First-principles data

* Cs₃NiF₇ (#127): r2SCAN+U electrons per atom (filled shells, Cs 5p) 6.0, band centre from the valence band top (filled shells, Cs 5p) -5.49 eV, electrons per atom (filled shells, Ni 3d) 7.7, band centre from the valence band top (filled shells, Ni 3d) -4.88 eV, electrons per atom (filled shells, F 2p) 5.6, band centre from the valence band top (filled shells, F 2p) -2.72 eV
* Tb3NS3 (Pnma): r2SCAN electrons per atom (filled shells, Tb 5d) 1.7, band centre from the valence band top (filled shells, Tb 5d) -2.74 eV, electrons per atom (filled shells, N 2p) 4.1, band centre from the valence band top (filled shells, N 2p) -1.20 eV, electrons per atom (filled shells, S 3p) 4.8, band centre from the valence band top (filled shells, S 3p) -2.22 eV